1. Co [Fm-3m], solute In on the (111) surface, unreconstructed, with the B step (close-packed, with a triangular microfacet), on the vicinal (332) surface with terraces 11.3 Å wide, one In per 7.3 Å of step, with In as an adatom on the terrace, in an fcc hollow: r²SCAN+rVV10 on rescaled PBEsol geometries μ(In) 0.2 Bohr magnetons